Computed values

[TASK] oxygen vacancy with adjacent nitrogen substitution (2 N for 2 O) close to the interface of amorphous SiO2 on amorphous InGaZnO4 (model 2), 0.5 Å into the a-InGaZnO4 from interface 2 (remark: one site in one model; one charge is only metastable; the glass itself may hold the carrier; the defect moves or rebonds away from this site; includes a wider rearrangement of the stack; the same calculation in HSE06 missed its lab check): thermodynamic charge-state transition energy (0/-2) measured from the valence band top of amorphous InGaZnO4 = 2.72 eV